Computed values

When MnCoPtNi in Pmmm (-0.75% biaxial strain in the (001) plane) is calculated with DFT (PBEsol) (remark: without LO-TO splitting), the highest-frequency Γ mode without LO–TO splitting is 276 1/cm.
When CdBe$_3$STe$_3$ in #160 is calculated with r2SCAN meta-GGA, the V/N is 23.2 Å3/atom.